SbB2N3 in P63/mcm | rev-vdW-DF2 | lowest optical phonon frequency at Γ (imaginary shown as negative): -140.3 1/cm
Pt$_{2}$ZnAg in P4/mmm, No. 123, biaxial ε$_{∥}$ = -1%, (001) plane | GGA-PBE | lowest optical phonon frequency at Γ (imaginary shown as negative): 99.56 1/cm
SnPBr in P3m1 | LDA | lowest optical phonon frequency at Γ (imaginary shown as negative): 46.04 1/cm
Co$_{3}$Pt$_{3}$Al$_{2}$ in Fmmm, No. 69 | MACE-MPA-0 (machine-learned potential) | lowest optical phonon frequency at Γ (imaginary shown as negative): 15.98 1/cm
RbCsCuBr$_{4}$ in I$\bar{4}$m2, No. 119 | GGA-PBEsol | lowest optical phonon frequency at Γ (imaginary shown as negative): -39.54 1/cm
YGa4N5 in R-3m | PET-OMat-S (machine-learned potential) | lowest optical phonon frequency at Γ (imaginary shown as negative): -37.09 1/cm
zirconium ditelluride in P$\bar{3}$m1, No. 164, ε$_{biax}$ = +2.25% in the (0001) plane, all other strains zero | PBE+D3(BJ) | lowest optical phonon frequency at Γ (imaginary shown as negative): 100.1 1/cm
RbCd$_{2}$AsTe in I$\bar{4}$m2, No. 119 | PET-OMAD-S (machine-learned potential) | lowest optical phonon frequency at Γ (imaginary shown as negative): -25.29 1/cm